First-principles data

formula, symmetry, method, result
C₃H₈ClNO₄, P2₁/c, r2SCAN+rVV10, "electrons per atom (filled shells, C 2p) 3.0; band centre from the valence band top (filled shells, C 2p) -2.95 eV; electrons per atom (filled shells, H 1s) 0.6; band centre from the valence band top (filled shells, H 1s) -5.28 eV; electrons per atom (filled shells, O 2p) 4.7; band centre from the valence band top (filled shells, O 2p) -2.58 eV"
Fe2Rh5Ge, Pbam, r2SCAN meta-GGA, mean Bader basin volume (Fe) 10.0 Å³; mean Bader basin volume (Rh) 15.4 Å³; mean Bader basin volume (Ge) 11.7 Å³